Calculations on FeB-type MnB (Pnma) (+3% biaxial strain in the (001) plane) with PBEsol yield a DOS within ~0.2 eV of EF of 0.539 states/eV per atom, a spin polarisation near the Fermi level of 26.53 %, a maximum site-projected spin moment of 1.898 μ_B and a direction-averaged in-plane stress σip (positive for tension) of 15.74 GPa.

Calculations on a 2D slab of HfSnS2Se2 (-1.6% in-plane biaxial strain) with vdW-DF-C09 yield a DOS within ~0.2 eV of EF of 0.182 states/eV per atom, an elastic strain energy of 5.498 meV/atom and a mean in-plane 2D stress (positive = tensile) of -1.428 N/m.

Calculations on AuCu3Sn4 (P-3m1) (under +2.4% shear between [11-20] and [1-100]) with PBE yield a DOS within ~0.2 eV of EF of 0.353 states/eV per atom, an elastic strain energy of 0.768 meV/atom and a shear stress τ of 0.524 GPa.

With PBE, we obtain for Ag4Cu3Al (Pmm2) (+3% equibiaxial strain in (100)) a DOS within ~0.2 eV of EF of 0.331 states/eV per atom.

Calculations on a sheet of AlGaCdS4 with PBEsol yield a DOS within ~0.2 eV of EF of 0.244 states/eV per atom.

With PBE, we obtain for HfTi2MoN4 (P4/mmm) a DOS within ~0.2 eV of EF of 0.494 states/eV per atom.

Calculations on rutile RuO2 (-2.4% equibiaxial strain in (001)) with r2SCAN yield a DOS within ~0.2 eV of EF of 0.452 states/eV per atom.

With r²SCAN+rVV10, we obtain for NbMoSe4 (P-6m2) (under biaxial strain of -3.6% in the (0001) plane, other dimensions fixed) a DOS within ~0.2 eV of EF of 0.469 states/eV per atom.

With PBE, we obtain for Ni2H (R-3m) (-1% uniaxial deformation along [0001]) a DOS within ~0.2 eV of EF of 1.162 states/eV per atom, an average Fermi velocity of 2.148 10⁵ m/s, a spin polarisation near the Fermi level of -52.93 %, a maximum site-projected spin moment of 0.212 μ_B, an elastic strain energy of 0.602 meV/atom and a uniaxial tensile stress (negative in compression) of -2.433 GPa.

With WC, we obtain for PdSnSb2 (R3m) a DOS within ~0.2 eV of EF of 0.406 states/eV per atom and an average Fermi velocity of 7.171 10⁵ m/s.

Calculations on InNbS2Se2 (Pm) (+1.5% uniaxial deformation along [001]) with PBE+D3(BJ) (remark: doubtful) yield a DOS within ~0.2 eV of EF of 0.226 states/eV per atom.

With PBE, we obtain for ZrPt2NiGe4 (Pm) (-2% uniaxial deformation along [010]) a DOS within ~0.2 eV of EF of 0.500 states/eV per atom, an elastic strain energy of 1.711 meV/atom and a uniaxial tensile stress (negative in compression) of -1.616 GPa.

With PBE, we obtain for cubic SrRuO3 a DOS within ~0.2 eV of EF of 0.461 states/eV per atom, a spin polarisation near the Fermi level of -1.88 % and a maximum site-projected spin moment of 1.274 μ_B. Experiment gives SrRuO3 (perovskite, Pnma) an ordered moment of 1.4 μB (for Ru, neutron diffraction).

With PBEsol, we obtain for PtFe4 (I4/mmm) a DOS within ~0.2 eV of EF of 1.076 states/eV per atom, a spin polarisation near the Fermi level of -44.49 % and a maximum site-projected spin moment of 2.742 μ_B.

Calculations on EuZn2As2 (P-3m1) with PBE (remark: doubtful) yield a DOS within ~0.2 eV of EF of 0.376 states/eV per atom and a spin polarisation near the Fermi level of 85.12 %.

Calculations on 1T-CrTe2 with optB88-vdW yield a DOS within ~0.2 eV of EF of 0.523 states/eV per atom, an average Fermi velocity of 5.067 10⁵ m/s, a spin polarisation near the Fermi level of 41.76 % and a maximum site-projected spin moment of 2.818 μ_B.